Crystal  Space group  Case  Method  Remark  Energy of the overall reaction per atom removed [eV]
m-HfO2(-111) chlorinated to 9.2 Cl per nm²  -  reaction Hf* + 4 Cl* + THF(g) → Hf vacancy + HfCl4(THF)(g) at a top Hf atom (originally bonded to 4 O and 3 Cl), in-plane supercell area: 1.31 nm2  RPBE//r2SCAN+rVV10  not checked against measurements; includes the strain of a crowded layer; may include a rearrangement of the surface  -2.75
fluorinated α-Al2O3(0001), with 15.3 F per nm²  -  reaction Al* + 3 F* + 2 Hacnac(g) → Al vacancy + AlF(acnac)2(g) + 2 HF(g) (acnac = 4-iminopent-2-en-2-olate) at a top Al atom (originally bonded to 3 O and 3 F), 1.37 nm² cell  HSE06-D3(BJ)//r2SCAN+rVV10  r2SCAN+rVV10 missed its lab check on which materials etch  3.70
α-AlF3(01-12) at its fivefold site  -  reaction Al* + 3 F* + NH3(g) → Al vacancy + AlF2(NH2)(g) + HF(g) at a top Al atom (originally bonded to 5 F), 1.92 nm² cell  r2SCAN+rVV10  this method missed its lab check on which materials etch  6.56
amorphous HfF4  -  reaction Hf* + 4 F* + 4 Sn(acac)2(g) → Hf vacancy + Hf(acac)4(g) + 4 SnF(acac)(g) at a top Hf atom (originally bonded to 6 F), 1.39 nm² cell  rev-vdW-DF2//r2SCAN+rVV10  r2SCAN+rVV10 missed its lab check on which materials etch; one site of one small amorphous model  1.53
bulk TiO2  I41/amd  etch reaction TiO2(s) + 4 HCOOH(g) → Ti(HCOO)4(g) + 2 H2O(g)  ωB97M-V//r2SCAN+rVV10  only r2SCAN+rVV10 has a lab check's verdict  0.97
HfF4 bulk phase  C2/c  etch reaction HfF4(s) + 2 NH3(g) → HfF4(NH3)2(g)  HSE06-D3(BJ)//r2SCAN+rVV10  only r2SCAN+rVV10 has a lab check's verdict  0.48
bulk ScF3  Pm-3m  etch reaction ScF3(s) + HI(g) → ScF2I(g) + HF(g)  HSE06-D3(BJ)//r2SCAN+rVV10  only r2SCAN+rVV10 has a lab check's verdict  3.78
sixfold-coordinated site on GaF3(01-12)  -  reaction Ga* + 3 F* + SiCl4(g) → Ga vacancy + GaF2Cl(g) + SiFCl3(g) at a top Ga atom (originally bonded to 6 F), in-plane supercell area: 2.01 nm2  RPBE//r2SCAN+rVV10  r2SCAN+rVV10 missed its lab check on which materials etch  1.20
β-ZrF4(100) surface  -  reaction Zr* + 4 F* + THF(g) → Zr vacancy + ZrF4(THF)(g) at a top Zr atom (originally bonded to 6 F), in-plane supercell area: 1.54 nm2  r2SCAN+rVV10  not checked against measurements  2.40
SnF4 bulk phase  I4/mmm  etch reaction SnF4(s) + HCOOH(g) → SnF3(HCOO)(g) + HF(g)  rev-vdW-DF2//r2SCAN+rVV10  only r2SCAN+rVV10 has a lab check's verdict  1.29
LaF3 (0001) surface  -  reaction La* + 3 F* + HBr(g) → La vacancy + LaF2Br(g) + HF(g) at a top La atom (originally bonded to 9 F), in-plane supercell area: 1.33 nm2  ωB97M-V//r2SCAN+rVV10  r2SCAN+rVV10 missed its lab check on which materials etch  6.41
InF3 bulk phase  R-3c  etch reaction InF3(s) + CH4(g) → InF2(CH3)(g) + HF(g)  ωB97M-V//r2SCAN+rVV10  only r2SCAN+rVV10 has a lab check's verdict  3.85
ZnCl2 bulk phase  Pna21  etch reaction ZnCl2(s) + 2 CH4(g) → Zn(CH3)2(g) + 2 HCl(g)  RPBE//r2SCAN+rVV10  only r2SCAN+rVV10 has a lab check's verdict  3.36
ZnO bulk phase  P63mc  etch reaction ZnO(s) + 2 HCl(g) + 2 CH3CN(g) → ZnCl2(CH3CN)2(g) + H2O(g)  ωB97M-V//r2SCAN+rVV10  only r2SCAN+rVV10 has a lab check's verdict  -1.08
CoCl2 bulk phase  R-3m  etch reaction CoCl2(s) + 2 CH3CN(g) → CoCl2(CH3CN)2(g)  rev-vdW-DF2//r2SCAN+rVV10  only r2SCAN+rVV10 has a lab check's verdict  0.11
BaF2 (111) surface  -  reaction Ba* + 2 F* + SiI4(g) → Ba vacancy + BaFI(g) + SiFI3(g) at a top Ba atom (originally bonded to 7 F), in-plane supercell area: 1.48 nm2  ωB97M-V//r2SCAN+rVV10  r2SCAN+rVV10 missed its lab check on which materials etch  5.12